{"formula": "In4TeS3", "sg": "Pm", "xc": "PET-MAD-S 1.6 (machine-learned potential)", "K0 [GPa]": 27}